Computed values

Task: estimate the LAK result for Ti3Nb2V2N7 (R3m) (at 20 GPa).
Answer: density of states within about 0.4 eV of the Fermi level 0.518 states/eV per atom